DFT-HSE06 gives the yttrium silver sulfide YAgS2 (space group I41md) a calculated smallest direct gap of 3.10 eV, a crystal density of 4.90 g/cm³ and a decomposition energy (negative if stable) of 21 meV per atom.
DFT-HSE06 gives the yttrium copper telluride YCuTe2 (space group P63mc) a calculated smallest direct gap of 1.91 eV.
DFT-HSE06 predicts that the lithium gold nitride Li5AuN2 (space group C2/m) has a calculated smallest direct gap of 1.78 eV.
DFT-HSE06 gives K2GeAs2O6 (space group R-3m) a calculated smallest direct gap of 4.65 eV and a crystal density of 4.23 g/cm³.
DFT-HSE06 gives Ca2MgTeO6 (space group R-3) a calculated smallest direct gap of 5.32 eV and a calculated band gap including spin-orbit coupling of 5.15 eV.
DFT-HSE06 gives Ca4Bi2O (space group I4/mmm) a calculated smallest direct gap of 1.76 eV.